Computed values

Formula & Symmetry & System & Theory & Remark & Axial ⁶¹Ni hyperfine coupling b (A∥ = a + 2b) [MHz] \\
\hline
bixbyite yttrium oxide & - & Ni substituting for Y (Ni_Y), charge -1, spin 1, on the Y site with 6 O at a mean 2.28 Å, about S6 symmetry, nucleus: Ni with 6 O at 2.24 Å, part of the defect and with the most spin & HSE & transition-metal guests' couplings missed their lab check; the orbital term is left out, and may be large & 8.48 \\
silicon (Si) & - & In–Ni defect pair (In_Si–Niᵢ), charge 0, spin 1/2, about Cs symmetry, nucleus: Ni with 5 Si at 2.27 to 2.37 Å and 1 In at 2.53 Å, part of the defect and with the most spin & HSE & transition-metal guests' couplings missed their lab check; the orbital term is left out, and may be large & 42.9 \\
cubic carbon (C) & Fd3̄m & substitutional Ni atom (Ni_C), charge +1, spin 1/2, about C2v symmetry, nucleus: Ni with 4 C at 1.75 to 1.78 Å, part of the defect and with the most spin & PBEsol on HSE06 geometries & transition-metal guests' couplings missed their lab check; the orbital term is left out, and may be large & -45.2 \\